Q: What does DFT (r2SCAN) give for PdCu5Au6 (Cmmm)?
A: The imaginary part of the interband dielectric function at 3 eV is 8.1 and the imaginary part of the interband dielectric function at 5 eV is 4.8.

Task: estimate the DFT (r2SCAN) result for ThCuSb (P-6m2, #187).
Answer: closest Cu–Sb contact distance 2.51 Å and closest Th–Cu contact distance 3.30 Å

Task: estimate the r2SCAN+rVV10 result for C₉H₁₆O (P3₁, #144).
Answer: 11 component of the elastic stiffness tensor in Voigt notation 19.3 GPa, 12 component of the elastic stiffness tensor in Voigt notation 8.4 GPa, 13 component of the elastic stiffness tensor in Voigt notation 6.0 GPa, 33 component of the elastic stiffness tensor in Voigt notation 21.3 GPa, 44 component of the elastic stiffness tensor in Voigt notation 4.5 GPa and 14 component of the elastic stiffness tensor in Voigt notation 1.1 GPa

Task: estimate the DFT (r2SCAN) result for CaZn₂Ga₄ (C2/m, #12).
Answer: DOS(E_F) 0.19 per eV per atom

Task: estimate the DFT (r2SCAN) result for Mn₂MoSe₄ (P1, #1).
Answer: DOS(E_F) 0.24 per eV per atom

Task: estimate the DFT (r2SCAN) result for WCr₂ (Fd-3m, #227).
Answer: reflectivity (450 nm) 60 %, reflectivity (550 nm) 62 %, reflectivity (633 nm) 60 % and reflectivity (650 nm) 60 %

Task: estimate the r2SCAN+U result for iron oxyfluoride (P4₁2₁2, #92).
Answer: m_e* 4.30 m₀

Task: estimate the DFT (r2SCAN) result for Sc3RuPd2Ge3 (Amm2).
Answer: real dielectric function ε_1(633 nm) 4.8 and imaginary part of the relative permittivity at 633 nm 18